DFT results

Formula; Space group; Method; Remark; Result
K2Li2UTe4; C2/m; r²SCAN+rVV10; -; "electrons per atom (filled shells, K 3p) 6.0; band centre from the valence band top (filled shells, K 3p) -13.99 eV; electrons per atom (filled shells, U 6d) 2.4; electrons per atom (filled shells, U 5f) 2.9; band centre from the valence band top (filled shells, U 5f) -0.52 eV; electrons per atom (filled shells, Te 5s) 1.7"
NdRh3Si2; P6/mmm; r2SCAN meta-GGA; metallic, and in good metals electrons carry most of the heat; "bulk over shear modulus 1.75; longitudinal sound speed 6.14 km/s; transverse sound speed 3.50 km/s; mean sound speed 3.89 km/s; Debye temperature 457 K; minimum lattice thermal conductivity 1.1 W/(m K)"
GaTiV₆; Amm2; r2SCAN meta-GGA; -; "plasma frequency 2.45 eV; rms Fermi velocity 1.95 ×10⁵ m/s; resistivity times mean free path 17.4 ×10⁻¹⁶ Ω m²; lowest plasma frequency 2.34 eV; highest plasma frequency 2.63 eV; resistivity times mean free path along best axis 14.3 ×10⁻¹⁶ Ω m²"
Pd₂PtZn₄; Cmmm; r2SCAN meta-GGA; -; "interband ε2 (3 eV) 8.2; interband ε2 (5 eV) 5.5"